Ge3Si2Sn in P-4m2, Sb incorporated on the Ge sublattice (Sb_Ge) (site 2 of 4), sublattice concentration 1/12
functional: TM
remark: doubtful: it includes the strain energy of another functional's geometry
ΔE_sub: 0.89 eV

AlBa2Ca4Pb in P-1
functional: PET-OMat-S (machine-learned potential)
Hill-averaged shear modulus G_H: 11.98 GPa
modulus of elasticity (Hill average): 29.86 GPa
Γ-point frequency of the computational cell's topmost phonon branch: 207.8 cm-1
mixing enthalpy with respect to Cmcm BaCa2Al and Cmcm BaCa2Pb: -1.030 meV atom⁻¹
polycrystalline Poisson's ratio ν (Hill average): 0.246
longitudinal acoustic velocity (polycrystalline average): 3.211 km/s